Task: estimate the PBEsol result for Cᵢ diffusion in MnP-type NiSi (space group Pnma) (path: the lowest for long-range travel along one line) (remark: a rival form or path lies close; it may have changed its form; not checked against measurements).
Answer: migration energy at +2% biaxial strain in the (001) plane 0.923 eV

Q: What does r2SCAN give for Snᵢ diffusion in 4H-SiC (path: the lowest for long-range travel within one plane, charge 0) (remark: depends on the cell's size; a rival form or path lies close; it may have changed its form; not checked against measurements)?
A: The migration energy at +2% biaxial strain in the (001) plane is 2.953 eV.

Q: What does r2SCAN give for Oᵢ diffusion in AlN (path: the lowest for long-range travel, charge 0) (remark: a rival form or path lies close; it may have changed its form; not checked against measurements)?
A: The migration energy at +2% biaxial strain in the (001) plane is 1.534 eV.

Task: estimate the PBEsol result for Oᵢ diffusion in alpha-Ti (path: the lowest for long-range travel) (remark: it may have changed its form; this method missed its lab check).
Answer: migration energy at +2% biaxial strain in the (001) plane 2.022 eV and migration energy at +1% strain under uniaxial stress along [100], most favorable orientation 2.101 eV

Q: What does r2SCAN give for Siᵢ diffusion in ferroelectric orthorhombic HfO₂ (path: the lowest for long-range travel along one line, charge 0) (remark: a rival form or path lies close; it may have changed its form; not checked against measurements)?
A: The migration energy at +2% biaxial strain in the (001) plane is 1.137 eV.

Q: What does r2SCAN give for Cl migration by the interstitial mechanism in wurtzite BeO (space group P63mc) (path: the lowest for long-range travel, charge -1) (remark: a rival form or path lies close; it may have changed its form; not checked against measurements)?
A: The migration energy at +2% biaxial strain in the (001) plane is 1.977 eV.